Computed values

AuI (P42/ncm) | r2SCAN+rVV10 shifted to the HSE06 gap | refractive index at long wavelengths: 2.60 | electronic permittivity: 6.75 | refractive index at 589 nm: 2.84 | birefringence at long wavelengths: 0.094 | birefringence at 589 nm: 0.049 | onset of direct absorption at 1 per μm: 2.73 eV
AgPbCl3 (Cm) | r2SCAN shifted to the HSE06 gap+SOC | refractive index at long wavelengths: 2.09 | electronic permittivity: 4.38 | refractive index at 589 nm: 2.20 | birefringence at long wavelengths: 0.084 | birefringence at 589 nm: 0.110 | Abbe number: 13
LiBaScCl6 (P-31c) | r2SCAN+rVV10 shifted to the HSE06 gap | refractive index at long wavelengths: 1.72 | electronic permittivity: 2.97 | refractive index at 589 nm: 1.75 | birefringence at long wavelengths: 0.004 | birefringence at 589 nm: 0.004 | Abbe number: 37
EuSbF8 (P21/m) | r2SCAN shifted to the HSE06 gap | refractive index at long wavelengths: 1.46 | electronic permittivity: 2.13 | refractive index at 589 nm: 1.47 | birefringence at long wavelengths: 0.039 | birefringence at 589 nm: 0.043 | Abbe number: 88
LiZnInF6 (P42nm) | r2SCAN shifted to the HSE06 gap | refractive index at long wavelengths: 1.47 | electronic permittivity: 2.17 | refractive index at 589 nm: 1.48 | birefringence at long wavelengths: 0.025 | birefringence at 589 nm: 0.026 | Abbe number: 86
HgPdS2 (C2/c) | r2SCAN+rVV10 shifted to the HSE06 gap | refractive index at long wavelengths: 2.73 | electronic permittivity: 7.47 | refractive index at 589 nm: 3.06 | birefringence at long wavelengths: 0.263 | birefringence at 589 nm: 0.436 | onset of direct absorption at 1 per μm: 2.51 eV
La2Si2O7 (P1) | r2SCAN shifted to the HSE06 gap | refractive index at long wavelengths: 1.80 | electronic permittivity: 3.24 | refractive index at 589 nm: 1.82 | birefringence at long wavelengths: 0.029 | birefringence at 589 nm: 0.030 | Abbe number: 57; vs experimental value: La2Si2O7 (phase not stated): refractive index = 1.762 (at 589 nm, greatest principal value)
LiCr3O8 (C2/m) | r2SCAN+U shifted to the HSE06 gap | refractive index at long wavelengths: 2.26 | electronic permittivity: 5.13 | refractive index at 589 nm: 2.40 | birefringence at long wavelengths: 0.049 | birefringence at 589 nm: 0.085 | Abbe number: 11
Ba3LaInSe6 (R-3c) | r2SCAN+rVV10 shifted to the HSE06 gap | refractive index at long wavelengths: 2.50 | electronic permittivity: 6.23 | refractive index at 589 nm: 2.70 | birefringence at long wavelengths: 0.074 | birefringence at 589 nm: 0.098 | onset of direct absorption at 1 per μm: 2.65 eV
C3H5CdCl3N2 (C2/c) | r2SCAN+rVV10 shifted to the HSE06 gap | refractive index at long wavelengths: 1.74 | electronic permittivity: 3.02 | refractive index at 589 nm: 1.76 | birefringence at long wavelengths: 0.093 | birefringence at 589 nm: 0.101 | Abbe number: 39
KSO3Cl (P-3m1) | r2SCAN shifted to the HSE06 gap | refractive index at long wavelengths: 1.55 | electronic permittivity: 2.39 | refractive index at 589 nm: 1.56 | birefringence at long wavelengths: 0.091 | birefringence at 589 nm: 0.100 | Abbe number: 56
Tl2SrTe2 (R-3m) | r2SCAN+rVV10 shifted to the HSE06 gap | refractive index at long wavelengths: 3.00 | electronic permittivity: 9.00 | refractive index at 589 nm: 3.55 | birefringence at long wavelengths: 0.099 | birefringence at 589 nm: 0.148 | onset of direct absorption at 1 per μm: 2.39 eV